crystal & symmetry & theory & remark & result \\
\hline
PbAuInO$_{5}$ & P42$_{1}$2 & r2SCAN+rVV10 & - & net magnetization 0.0 μ_B/atom \\
B2 RhZn & - & r²SCAN & - & calculated density 10.50 g/cm3; decomposition energy (negative if stable) -40 meV/atom; cohesive energy 3.89 eV/atom; total density of states (TDOS) at E$_{F}$ 0.47 per eV per atom \\
Ni3O4 & C2/m & r2SCAN+U & - & bulk modulus B 189 GPa \\
Sr$_{2}$ScO$_{3}$Cl & P4/nmm & HSE & - & calculated smallest direct band-gap energy E$_{g}$,dir 5.86 eV \\
Sc$_{2}$ZrCo & Cmcm & r²SCAN & - & calculated density 4.95 g/cm3; decomposition energy (negative if stable) 52 meV/atom; cohesive energy 4.74 eV/atom; total density of states (TDOS) at E$_{F}$ 0.81 per eV per atom \\
Co5GaB2 & Immm & r²SCAN & - & enthalpy of formation -0.1 eV/atom \\
Ca$_{4}$AuSb$_{3}$ & C2/m & r²SCAN & - & calculated density 4.62 g/cm3; decomposition energy (negative if stable) 57 meV/atom; cohesive energy 3.48 eV/atom \\
Ag$_{2}$MnSe$_{3}$S & Pmn2$_{1}$ & r2SCAN+rVV10 & the magnetic order is undecided & net magnetization 0.0 μ_B/atom \\